LAK predicts that Pb3ZrSn2O9 [Cm, monoclinic] (remark: doubtful) has a hole mass (harmonic mean over directions) of 1.020 m_e. r²SCAN gives Na2ScBiSe2S2 [P2/m, monoclinic] (+1.5% biaxial strain in (001), no Poisson relaxation) a hole mass (harmonic mean over directions) of 0.446 m_e, a median energy of the optical transitions of 4.505 eV, an energy relative to the unstrained cell of 4.057 meV/atom and a mean in-plane stress, positive in tension of 1.825 GPa. GGA-PBEsol predicts that ScLuO3 [R-3c, rhombohedral] has a hole mass (harmonic mean over directions) of 0.813 m_e. SCAN+rVV10 gives AgAlSnSe4 [I-4] (remark: doubtful) a hole mass (harmonic mean over directions) of 0.380 m_e.